[r²SCAN] α-HgCrO4: E_form = -1.33 eV atom⁻¹
[r²SCAN] chromium silicide (CrSi2) (space group No. 70): E_form = -0.20 eV atom⁻¹; vs experimental value: CrSi2 (P6222): formation enthalpy = -23.1 kcal/mol (298 K)
[r²SCAN] scandium silver carbide (ScAgC) (space group No. 107), no spin: E_form = -0.37 eV atom⁻¹
[r²SCAN] intermetallic Y2W2Fe3Co12 (space group No. 166): E_form = 0.01 eV atom⁻¹
[r²SCAN] intermetallic W2FePd (space group No. 25): E_form = 0.27 eV atom⁻¹
[r²SCAN] lanthanum platinum niobium oxide (LaPtNbO6) (space group No. 216): E_form = -2.31 eV atom⁻¹
[r²SCAN+rVV10] indium selenide (In2Se3) (space group No. 8): E_form = -0.67 eV atom⁻¹; vs experimental value: In2Se3 (phase not stated): formation enthalpy = -82 kcal/mol, or -0.711 eV/atom (298 K)
[r²SCAN+rVV10] NbWS5 (space group Pmn21): E_form = -0.92 eV atom⁻¹
[r²SCAN] potassium cobalt oxide (KCoO2) (space group No. 122): E_form = -1.46 eV atom⁻¹
[r²SCAN] europium yttrium selenide (Eu2Y2Se5) (space group No. 12): E_form = -2.26 eV atom⁻¹
[r²SCAN+U] NbWO5 (space group C2/c): E_form = -2.53 eV atom⁻¹
[r²SCAN] calcium magnesium iron telluride (CaMgFeTe3) (space group No. 1): E_form = -0.96 eV atom⁻¹
[r²SCANh] Ge10 Mg11 Mn7 Ni2 O40 (space group No. 166): E_form = -2.28 eV atom⁻¹
[r²SCAN+U] lithium manganese tin oxide (Li8Mn3Sn4O15) (space group No. 8): E_form = -2.07 eV atom⁻¹
[r²SCAN] Y6B (space group R-3m): E_form = -0.09 eV atom⁻¹
[r²SCAN] Ga5C4 (space group P-1): E_form = 0.09 eV atom⁻¹
[r²SCAN+rVV10] iron selenide (Fe2Se3) (space group No. 12): E_form = -0.32 eV atom⁻¹
[r²SCAN] lithium silver vanadium oxide (LiAg2VO4) (space group No. 132): E_form = -1.65 eV atom⁻¹
[B3LYP] Ca8Ti7SiO24 (space group P-1): E_form = -3.39 eV atom⁻¹
[r²SCAN+rVV10] Gd2SnO5 (space group Pnma): E_form = -3.07 eV atom⁻¹
[r²SCAN+rVV10] sodium aluminum oxide (NaAlO2) (space group No. 122): E_form = -2.83 eV atom⁻¹; vs experimental value: NaAlO2 (Pna21): formation enthalpy = -2.936 eV/atom (298 K)
[r²SCAN] MgCo2S4 (space group Fd-3m): E_form = -0.78 eV atom⁻¹
[r²SCAN+rVV10] copper platinum selenide (CuPtSe2) (space group No. 11): E_form = -0.30 eV atom⁻¹
[r²SCAN+rVV10] MgSb2Te4 (space group P-3m1): E_form = -0.27 eV atom⁻¹